Computed values

compound & symmetry & case & method & remark & result \\
\hline
α-Al2O3 & R-3c & Rh(Al) center, charge +1, spin 1/2, about C1 symmetry, nucleus: O with 3 Al at 1.89 to 2.05 Å and 1 Rh at 1.98 Å, 1.98 Å from the atom with the most spin, mean of 2 alike & PBEsol on HSE06 geometries & - & isotropic ¹⁷O hyperfine coupling a -1.31 MHz; axial ¹⁷O hyperfine coupling b (A∥ = a + 2b) -5.00 MHz; quadrupole coupling eQVzz/h of ¹⁷O -4.04 MHz; net spin on the atom (in its Voronoi cell) 0.026 electrons \\
anatase TiO2 & I41/amd & Co(Ti) center, charge -1, spin 2, about Cs symmetry, nucleus: O with 2 Ti at 1.87 to 1.88 Å and 1 Co at 2.09 Å, 2.09 Å from the atom with the most spin & PBEsol on HSE06 geometries & - & isotropic ¹⁷O hyperfine coupling a -11.1 MHz; axial ¹⁷O hyperfine coupling b (A∥ = a + 2b) -3.73 MHz; quadrupole coupling eQVzz/h of ¹⁷O 1.34 MHz; net spin on the atom (in its Voronoi cell) 0.106 electrons \\
m-HfO2 & - & Nb(Hf) center, charge 0, spin 1/2, about C1 symmetry, nucleus: O with 1 Nb at 2.16 Å and 3 Hf at 2.16 to 2.26 Å, 2.16 Å from the atom with the most spin & DFT-HSE06 & - & isotropic ¹⁷O hyperfine coupling a 1.56 MHz; axial ¹⁷O hyperfine coupling b (A∥ = a + 2b) -3.77 MHz; quadrupole coupling eQVzz/h of ¹⁷O -1.11 MHz; field-gradient asymmetry η 0.39; net spin on the atom (in its Voronoi cell) 0.032 electrons; net p spin on the atom (in its PAW sphere) 0.008 electrons \\
ordered Hf0.5Zr0.5O2 & Pc & nearest-neighbor O(i)–Ta(Hf) pair, polar orthorhombic phase, Hf and Zr in alternate (001) planes, charge -2, spin 1/2, about C1 symmetry, nucleus: O with 1 Ta at 2.12 Å, 2 Zr at 2.17 to 2.21 Å and 1 Hf at 2.27 Å, 2.12 Å from the atom with the most spin & r²SCAN on HSE06 geometries & in a test radical the isotropic part was over 25% off the all-electron value & isotropic ¹⁷O hyperfine coupling a -2.92 MHz; axial ¹⁷O hyperfine coupling b (A∥ = a + 2b) -3.16 MHz \\
β-Ga2O3 & C2/m & C on O's site next to Mg on Ga's site, charge 0, spin 1/2, on the O site with 3 Ga at a mean 1.91 Å and the Ga site with 6 O at a mean 2.00 Å, about C1 symmetry, nucleus: O with 3 Ga at 1.82 to 2.00 Å, 2.74 Å from the atom with the most spin & DFT-HSE06 & - & isotropic ¹⁷O hyperfine coupling a -22.0 MHz; axial ¹⁷O hyperfine coupling b (A∥ = a + 2b) -4.50 MHz; quadrupole coupling eQVzz/h of ¹⁷O 4.68 MHz; field-gradient asymmetry η 0.84; net spin on the atom (in its Voronoi cell) 0.028 electrons; net s spin on the atom (in its PAW sphere) 0.003 electrons \\
monoclinic ZrO2 & - & nearest-neighbor H(i)–Y(Zr) pair, charge +1, spin 1/2, about C1 symmetry, nucleus: O with 2 Zr at 2.03 to 2.10 Å and 1 Y at 2.16 Å, 2.74 Å from the atom with the most spin & DD-PBE0 on HSE06 geometries & a lower, rearranged state exists & isotropic ¹⁷O hyperfine coupling a -2.21 MHz; axial ¹⁷O hyperfine coupling b (A∥ = a + 2b) -2.57 MHz; net spin on the atom (in its Voronoi cell) 0.013 electrons \\
bixbyite Y2O3 & - & Bi(Y) center, charge -3, spin 1/2, on the Y site with 6 O at a mean 2.28 Å, about C1 symmetry, nucleus: O with 3 Y at 2.20 to 2.26 Å and 1 Bi at 2.36 Å, 2.36 Å from the atom with the most spin & PBEsol on HSE06 geometries & this charge is never the stable one & isotropic ¹⁷O hyperfine coupling a -14.0 MHz; axial ¹⁷O hyperfine coupling b (A∥ = a + 2b) -7.57 MHz; quadrupole coupling eQVzz/h of ¹⁷O -2.85 MHz; net spin on the atom (in its Voronoi cell) 0.063 electrons \\
MgO & Fm-3m & Ti on Mg's site next to a vacancy of O, charge -1, spin 3/2, about C4v symmetry, nucleus: O with 6 Mg at 2.06 to 2.15 Å, 3.57 Å from the atom with the most spin, mean of 4 alike & PBEsol on HSE06 geometries & not a gapped ground state in this method & isotropic ¹⁷O hyperfine coupling a -8.26 MHz; axial ¹⁷O hyperfine coupling b (A∥ = a + 2b) -1.03 MHz; quadrupole coupling eQVzz/h of ¹⁷O 0.20 MHz; net spin on the atom (in its Voronoi cell) 0.022 electrons \\
α-quartz GeO2 & P3121 & nearest-neighbor H(i)–V(Ge) pair, charge 0, spin 1/2, about C1 symmetry, nucleus: O with 2 Ge at 1.74 to 1.75 Å, 2.9 Å from the atom with the most spin & r²SCAN on HSE06 geometries & in a test radical the isotropic part was over 25% off the all-electron value & isotropic ¹⁷O hyperfine coupling a -10.9 MHz; axial ¹⁷O hyperfine coupling b (A∥ = a + 2b) -3.59 MHz \\
α-quartz SiO2 & P3221 & F on O's site next to S on O's site, charge 0, spin 1/2, about C1 symmetry, nucleus: O with 2 Si at 1.62 Å, 3.3 Å from the atom with the most spin & PBEsol on HSE06 geometries & this charge is never the stable one & isotropic ¹⁷O hyperfine coupling a -8.12 MHz; axial ¹⁷O hyperfine coupling b (A∥ = a + 2b) -1.12 MHz; quadrupole coupling eQVzz/h of ¹⁷O -5.10 MHz; net spin on the atom (in its Voronoi cell) 0.016 electrons \\